Calculated properties

r²SCAN+rVV10 run on one Ag atom on free-standing pristine monolayer 1H-WSe2, at 2% biaxial tension, at the transition state for passing through finished: normal distance to the central plane of the 2D layer = 1.38 Å, Ag Bader charge = 0.20 e, Hirshfeld moment on Ag = 0.01 μB, M_tot = 1 μB, closest Ag–Se distance = 2.37 Å, closest Ag–W distance = 2.62 Å
r²SCAN+rVV10 run on K adatom on freestanding 1H-MoS₂ (monolayer) with a triple S-column vacancy around one ring, at the transition state for passing through finished: normal distance to the central plane of the 2D layer = 0.00 Å, K Bader charge = 0.57 e, Hirshfeld moment on K = 0.01 μB, M_tot = 1 μB, closest K–Mo distance = 2.37 Å, distortion energy of the sheet = 2.34 eV
rev-vdW-DF2 run on single Zr atom on freestanding pristine monolayer 1H-TaS₂, where it lands (remark: the same calculation in r2SCAN+rVV10 missed its lab check) finished: normal distance to the central plane of the 2D layer = 2.48 Å
r²SCAN+rVV10 run on Rh adatom on porous free-standing graphene lacking one six-atom ring, the 6 dangling-bond edge atoms each capped by one F, at the transition state for passing through finished: normal distance to the central plane of the 2D layer = 1.19 Å, Rh Bader charge = 0.59 e, Hirshfeld moment on Rh = 0.79 μB, M_tot = 1 μB, closest Rh–C distance = 1.97 Å, closest Rh–F distance = 2.06 Å
r²SCAN+rVV10 run on one Sn atom on free-standing pristine monolayer 1H-MoS2, where it lands (remark: this method missed its lab check) finished: normal distance to the central plane of the 2D layer = 4.07 Å
r²SCAN+rVV10 run on one Hf atom on free-standing graphene with a four-atom vacancy (one C plus its three nearest neighbours removed) whose 6 rim atoms each carry one H, at its deepest site (remark: a lower state that displaces an atom of the sheet isn't counted) finished: normal distance to the central plane of the 2D layer = 0.03 Å, Hf Bader charge = 1.54 e, Hirshfeld moment on Hf = 0.16 μB, M_tot = 0 μB, closest Hf–H distance = 2.04 Å, closest Hf–C distance = 2.18 Å
r²SCAN+rVV10 run on single Hf atom on freestanding pristine monolayer 1H-WSe₂, where it lands (remark: this method missed its lab check) finished: normal distance to the central plane of the 2D layer = 3.35 Å